At the PBEsol level, SrCaAgP (F-43m) shows a formation enthalpy of -0.64 eV/atom. According to PBEsol, rhombohedral SrCd2TeO6 (R-3) has a formation enthalpy of -1.55 eV/atom. At the LDA level, hexagonal LaIrZn (P-6m2) shows a formation enthalpy of -0.50 eV/atom. When MgSe (phase not stated) is measured, the formation enthalpy is -272.9 kJ/mol. According to PBEsol, zinc-blende magnesium selenide (F-43m) has a formation enthalpy of -1.21 eV/atom. According to vdW-DF-cx, trigonal HfFe2Pd9 (P-3m1) (remark: not the ground state; doubtful: it includes the strain energy of another functional's geometry) has a formation enthalpy of -0.34 eV/atom. At the PBEsol level, Sc4CS3 (I4/mmm) shows a formation enthalpy of -1.69 eV/atom. According to PBEsol, monoclinic Sr4Pd3PtAs4 (C2) has a formation enthalpy of -0.99 eV/atom. According to PBEsol, orthorhombic PbSn3Se4 (Cmmm) has a formation enthalpy of -0.47 eV/atom. At the r2SCAN level, monoclinic PdTeSe4 (P2/m) shows a formation enthalpy of -0.13 eV/atom. According to r2SCAN, trigonal AlAu2Cu9 (P-3m1) has a formation enthalpy of -0.07 eV/atom. At the PBEsol level, Ge3Si (P-4m2) shows a formation enthalpy of 0.01 eV/atom. At the AM05 level, tetragonal Ti2Rh (I4/mmm) shows a formation enthalpy of -0.62 eV/atom. According to PET-MAD-S 1.6 (machine-learned potential), rhombohedral CaSrNF (R3m) has a formation enthalpy of -2.09 eV/atom. At the PET-MAD-S 1.6 (machine-learned potential) level, trigonal Ga2Al2PN3 (P3m1) shows a formation enthalpy of -0.72 eV/atom. At the PBEsol level, trigonal MgLaCu2Zn2 (P-3m1) shows a formation enthalpy of -0.20 eV/atom. At the SevenNet-l3i5 (machine-learned potential) level, orthorhombic Ca2AlNO2 (Cmc21) shows a formation enthalpy of -2.30 eV/atom. According to r2SCAN, orthorhombic BeHgCdSe3 (Imm2) has a formation enthalpy of -0.58 eV/atom. According to BEEF-vdW, VP2 (C2/m) has a formation enthalpy of -0.59 eV/atom. According to optPBE-vdW, monoclinic Cd3HgZn2Se6 (Cm) has a formation enthalpy of -0.55 eV/atom. At the PBEsol level, Hg3Mg4Se7 (R3) shows a formation enthalpy of -0.77 eV/atom. At the r2SCAN+D3(BJ) level, monoclinic NbZnI4 (C2/m) shows a formation enthalpy of -0.62 eV/atom. According to r2SCAN, trigonal Ba2SrIn2 (P-3m1) has a formation enthalpy of -0.44 eV/atom. According to rev-vdW-DF2, Zn3SeTe2 (Pmm2) has a formation enthalpy of -0.57 eV/atom. According to r2SCAN, monoclinic TaOCl2Br (C2/m) (remark: doubtful: it includes the strain energy of another functional's geometry) has a formation enthalpy of -1.95 eV/atom.